| compound | space group | system | theory | result |
|---|---|---|---|---|
| Ba11 La1 O16 Sr4 | #139 | - | r²SCAN0 | formation energy from the elements -2.79 eV/atom |
| MnPSe₃ (manganese phosphorus triselenide) | #12 | (001)-oriented surface | r²SCAN+rVV10 | surface energy γ 0.14 J/m² |